Simulation summary

DFT (PBEsol) run on CrFe4Rh [F-43m] (remark: doubtful) finished: density of electronic states g(E) within roughly 0.4 eV on either side of the Fermi level = 0.968 states/eV per atom, spin polarization near the Fermi level = 10.72 %, maximum site-projected spin moment = 2.175 μB
DFT (PBEsol) run on NiF3 [R-3], (11-20) surface, 7.2 Å film finished: magnetization M = 0.25 μB per atom